Within MACE-MPA-0 (machine-learned potential), monoclinic Al₆WTi (space group No. 12) is found to have a volume per atom of 14.9 Å³/atom. rhombohedral Ni₂Co₂RuSi₁₀ (space group No. 160) (-1.2% uniaxial deformation along [0001]) was studied in r2SCAN, where its unit-cell edge length a equals 3.793 Å, its c equals 47.08 Å, its density ρ equals 5.240 g/cm^3, its mean nearest-neighbour (NN) spacing equals 2.299 Å, its shortest Ru nearest-neighbour distance equals 2.379 Å and its distance from Ru to its farthest first-shell neighbor equals 2.506 Å. Within r2SCAN+D3(BJ), trigonal Zr₄S₅Se₂Te (space group No. 156) is found to have a density ρ of 4.622 g/cm^3, a mean nearest-neighbour (NN) spacing of 2.640 Å, a unit-cell edge length a of 3.633 Å, a c of 25.49 Å and a ⟨d⟩ from the Zr site to its 6 NNs of 2.657 Å. PbCl2-type CdF₂ (in the CaF₂ lattice) was studied in r2SCAN, where its compression modulus equals 85 GPa. Experiment gives unstrained CdF2 (Fm-3m) a bulk modulus of 105.4 GPa (adiabatic). Within r2SCAN, monoclinic Cd₈Mg₂S₆TeSe₃ (space group No. 6) (6 GPa) is found to have a conduction-band effective mass of 0.17 m_e. Within HISS, Ti5Al2C3 (space group R-3m) (+2% uniaxial strain along [11-20], other dimensions held) is found to have an electronic density of states near the Fermi level (within about 0.2 eV) of 0.214 states/eV per atom, a strain energy of 6.260 meV/atom and a uniaxial tensile stress (negative in compression) of 7.604 GPa. Within PET-OMat-S (machine-learned potential), trigonal ZnMg₅Se₅Te (space group No. 143) is found to have a softest optical mode frequency at q = 0 (negative if unstable) of 51.45 cm-1. Within LDA, BaAlO3 (space group Pm-3m) (on the lattice of BaInO3) is found to have an electronic density of states near the Fermi level (within about 0.2 eV) of 1.096 states/eV per atom, a Voigt–Reuss–Hill shear modulus of 32.47 GPa, a Hill-averaged Young's modulus of 80.73 GPa, an elastic stiffness coefficient c11 of 76.13 GPa, an elastic stiffness coefficient c12 of 40.48 GPa and an elastic stiffness coefficient c44 of 48.49 GPa.